Simulation summary

Fe2IrO6 [P-31m, no. 162] | r2SCAN+U | enthalpy of formation -1.23 eV/atom
ordered Ba1.5Sr0.5TaMoO6 [Pn-3m, no. 224] | r2SCAN meta-GGA | net magnetization 0.00 Bohr magnetons per atom
Sr7Cu4Tc6O21 [Fmmm, no. 69] | r2SCAN+U | max. atomic moment 1.44 μ_B | saturation magnetic polarisation Js 0.00 T | modulus of the electron spin polarization P(EF) 0.00 % | energetic preference for ferromagnetism over the lowest-lying alternative ordering -367.5 meV per magnetic atom
CuIn2GeO6 [P2_1, no. 4] | r2SCAN meta-GGA (remark: the magnetic order is undecided) | net magnetization 0.03 Bohr magnetons per atom